Computed values

r2SCAN+rVV10 predicts that C₄H₄Li₂O₆ (lithium tartrate) (space group Cc) has an isochoric specific heat capacity (298 K) of 1.13 kJ/(kg K).